Simulation summary

the reactant complex of the gas-phase protolysis TaF5 + N2H4 → Ta(NH2NH)F4 + HF, singlet by ωB97X-D3(BJ) -> r_Ta–F (bond cleaved in the reaction) 1.90 Å, Mayer bond order for the tantalum–fluorine bond that undergoes cleavage in the reaction 0.97, r_H–N (bond cleaved in the reaction) 1.02 Å, Mayer bond order for the hydrogen–nitrogen bond that undergoes cleavage in the reaction 0.98, separation of the tantalum and nitrogen atoms between which the reaction forms a bond 2.30 Å, MBO(Ta–N) for the bond formed during the reaction 0.51
3C-silicon carbide, interstitial Ni, charge state q = 0 by r2SCAN + T-matrix and Boltzmann transport (remark: this method missed its lab check; may not be converged in the phonon mesh) -> defect density required to reduce the lattice thermal conductivity by 10% at room temperature 2.9e+18 cm^-3, defect density required to reduce the lattice thermal conductivity by 50% at room temperature 8.3e+19 cm^-3
gas-phase EI fragmentation pathway Ti(O)H + e⁻ → TiH + O⁺ + 2e⁻ by r2SCAN-D4//ωB97X-D3(BJ) (remark: not checked against measurements) -> thermodynamic threshold (T = 0 K) 20.74 eV
zinc blende GaN with Zn on 25% of the cation sites and Hf on 25% of the cation sites, stress-free, one quasi-random Ga24Zn12Hf12N48 cell by DFT-PBEsol (remark: not checked against measurements) -> cell length a 4.623 Å
monoclinic (P21/c) HfO2 with V on 12.5% of the cation sites and compensating vacancies on 3.12% of the cation sites, stress-free, one quasi-random Hf27V4O64 cell by HSE06 on r2SCAN+rVV10 geometries (remark: not checked against measurements) -> energy relative to the polar orthorhombic Pca2_1 phase -75.4 meV per formula unit
gaseous HfCp(NH2), name: amido(cyclopentadienyl)hafnium by B2GP-PLYP-D3(BJ)//ωB97X-D3(BJ) (remark: not checked against measurements; spin-contaminated) -> EA_v 0.21 eV, EA (adiabatic) 0.27 eV, vertical electron detachment energy of the anion 0.28 eV
bixbyite indium(III) oxide, Cr-on-In substitution, In site, CN = 6 (O), d_avg = 2.19 Å, M = 1 μB (q = +2), 2 μB (q = +1) by hybrid DFT (HSE06) (remark: the host also self-traps holes; such energies were too low in their lab check) -> vertical excitation energy from the VBM to the defect level, initial charge state +2 1.87 eV
an isolated pair of neutral Zn and W atoms, lowest electronic state found by scalar-relativistic r2SCAN -> energy difference ΔE between the second-lowest and lowest electronic configurations found at a separation of 1.1 Å 0.06 eV, energy difference ΔE between the second-lowest and lowest electronic configurations found at a separation of 1.2 Å 0.12 eV, energy difference ΔE between the second-lowest and lowest electronic configurations found at a separation of 1.3 Å 0.02 eV, energy difference ΔE between the second-lowest and lowest electronic configurations found at a separation of 1.4 Å 0.24 eV, energy difference ΔE between the second-lowest and lowest electronic configurations found at a separation of 1.5 Å 0.51 eV, energy difference ΔE between the second-lowest and lowest electronic configurations found at a separation of 1.6 Å 0.28 eV
8-formula-unit perovskite SrTiO₃ cell containing 2 Ta in place of Ti and 1 vacant Sr site, lowest-energy configuration found, zero stress, space group P2, pseudocubic axes with a ≤ b ≤ c by r2SCAN+rVV10 (remark: not checked against measurements) -> a-axis length 3.891 Å, cell length b 3.897 Å, lattice parameter c 3.948 Å, V/f.u. 59.88 Å^3, mean interoctahedral B–X–B bond angle 170.1 deg, max(abs(α − 90°), abs(β − 90°), abs(γ − 90°)) 0.1 deg
interface-adjacent O vacancy for o-Hf₀.₅Zr₀.₅O₂(100) on a-Al₂O₃, 0.0 Å into the amorphous Al2O3 from interface 1, total charge 0, reaction: among the atoms of the O vacancy + H2, a step that breaks Al-H and Al-H and forms Zr-H and Hf-H by r2SCAN + harmonic transition-state theory (remark: one path at one site in one model; a more direct path may be much lower; a higher saddle may be missing; more than one step, with one saddle converged; the products have a lower arrangement; only H's modes are counted, with one too many at the saddle; no tunnelling; not checked against measurements) -> deuterium kinetic isotope effect (kH/kD) for the backward reaction at 125 °C 1.2, deuterium kinetic isotope effect (kH/kD) for the backward reaction at 400 °C 1.1
tetragonal (P42/nmc) Hf0.5Zr0.5O2 with Ce on 6.25% of the cation sites, clamped to the polar phase's (111) plane at 0% biaxial strain, in its own lowest orientation, one quasi-random Hf15Zr15Ce2O64 cell by r2SCAN+rVV10 -> ρ 8.226 g/cm^3, effective polar vibrational mode frequency 177 1/cm
aqueous cleavage of the Si-Si bond of Si(OSiH3)3-SiH3 (a cluster model of silicon under its native oxide) by F⁻, explicit solvation by 3 further H2O, 1 mol dm⁻³ etchant, by an associative mechanism by ωB97M-V/SMD//B3LYP-D4 (remark: this method missed its lab check) -> Eel(reactant complex) − Eel(separated reactants) -28.8 kJ/mol, electronic energy of the first transition state (Si-F bond formation) relative to the separated reactants -41.8 kJ/mol, electronic energy of intermediate 1 (adduct) referenced to the infinitely separated reactants -57.6 kJ/mol, second-transition-state electronic energy ΔE measured from the isolated reactants (Si–Si bond scission) 7.7 kJ/mol, electronic energy change from the isolated reactants to the second intermediate (bond cleaved, center bearing a new group) -27.3 kJ/mol, electronic energy of the third transition state (hydrogen transfer) with respect to the separated reactants 11.2 kJ/mol
bare monoclinic-phase ZrO₂ (-111) substrate, Si atom (in Cl2HSi; bonded to H and 2 Cl, and to O of the surface) of reacted SiHCl3 (split into Cl2HSi (on O and Zr) and Cl (on Zr)), adsorbed at a surface density of 0.75 × 10¹⁴ per cm² by HSE06 ΔSCF on r2SCAN+rVV10 geometries (remark: its lab check passed, but had no case like this; other products may be lower) -> Si 2p3/2 core-level binding energy (CLBE, from the surface's pre-adsorption vacuum level, aligned to one measured peak) 108.31 eV
3C-SiC (F-43m) with Sb on 0.926% of the Si sites (4.5×10²⁰ cm⁻³), periodic array of neutral dopants, at the undoped r2SCAN lattice, no spin-orbit coupling by DFT (r2SCAN) (remark: the same calculation in HSE06 missed its lab check) -> calculated carrier-induced bandgap shift at matched electron density (undoped host, uniform neutralising background) -0.004 eV, Drude effective mass of the pure host with as many conduction electrons on a homogeneous positive background 0.326 m_0, unscreened ħω_p (undoped host, same electron count, jellium background) 1.38 eV
W (tungsten), Ru at a substitutional site by DFT-PBEsol (remark: this method missed its lab check) -> change in defect formation energy at -1.5% volumetric strain under hydrostatic deformation -60 meV, change in defect formation energy at +1.5% volumetric strain under hydrostatic deformation 56 meV, strain-induced change in formation energy, (110) biaxial strain of -2% -116 meV, strain-induced change in formation energy, (110) biaxial strain of +2% 69 meV, formation energy relative to the unstrained crystal at -1% strain under [100] uniaxial stress -24 meV, formation energy relative to the unstrained crystal at +1% strain under [100] uniaxial stress 11 meV
otherwise H-passivated Si(001)-2×1 surface with rebonded SB steps, reaction AsH3(g) → AsH2* + H* (dissociative adsorption) at the two atoms of the upper terrace's last dimer (bare Si and bare Si), surface supercell of 4.73 nm² by HSE06-D3(BJ)//r2SCAN+rVV10 with a ωB97M-V cluster correction (remark: r2SCAN+rVV10 missed its lab check on barriers) -> Ea (relative to the adsorbed state) 0.66 eV, ETS relative to separated reactants -0.07 eV, reverse activation barrier Ea(rev) 2.54 eV